Computed values

When Cr3O5 in C2/c is calculated with HSE, the theoretical E_gap is 0.1 eV.
We ran r²SCAN+rVV10 on Bi6SiTe10 in R-3m, No. 166 and found that its ⟨V_Bader⟩(Bi) is 27.2 Å^3, its ⟨V_Bader⟩(Si) is 19.5 Å^3 and its ⟨V_Bader⟩(Te) is 39.0 Å^3.
When La4Au3Al in Pmm2, No. 25 is calculated with r²SCAN, the mean atoms-in-molecules (AIM) charge on La is 1.39 e, the mean atoms-in-molecules (AIM) charge on Au is -1.59 e and the mean atoms-in-molecules (AIM) charge on Al is -0.79 e.
When C5H8N4O6 in P-1 is calculated with r²SCAN+rVV10, the incompressibility is 21 GPa.
When AgMnSe2 in P-3m1 is calculated with r²SCAN, the selenium electric field gradient (V_zz) is -3.82 ×10²¹ V/m² and the Se-site field-gradient asymmetry parameter is 0.01.
We ran r²SCAN on BaCaGa4O8 in P-31m, No. 162 and found that its barium electric field gradient (V_zz) is -1.61 ×10²¹ V/m², its Ba-site field-gradient asymmetry parameter is 0.00, its abs(C_Q) for Ba is 9.21 MHz, its highest Ba NQR frequency is 4.61 MHz, its calcium electric field gradient (V_zz) is -2.25 ×10²¹ V/m² and its Ca-site field-gradient asymmetry parameter is 0.00.
We ran r²SCAN on LaFeAs2 in Pmma, No. 51 and found that its La 5d contribution to N(E_F) in states per eV per La atom is 0.31, its La 4f contribution to N(E_F) in states per eV per La atom is 0.057, its Fe 3d contribution to N(E_F) in states per eV per Fe atom is 0.63, its As 4s contribution to N(E_F) in states per eV per As atom is 0.012 and its As 4p contribution to N(E_F) in states per eV per As atom is 0.13.
We ran r²SCAN+U on CaLa7Mn8O24 in Pm and found that its density of states at the Fermi level is 0.096 per eV per atom.